orthorhombic Ti₃Rh₆SnGe₂ (Immm) by DFT (r2SCAN) => bulk modulus B 213 GPa